r2SCAN predicts that the scandium nickel silicide Sc₂Ni₃Si₄ (Cmce, orthorhombic) has an elastic shear modulus of 79 GPa and a Young's modulus (Y) of 203 GPa.
r2SCAN gives the (321) surface of Ac2InTe (Fm-3m) an electron work function of 3.0 eV.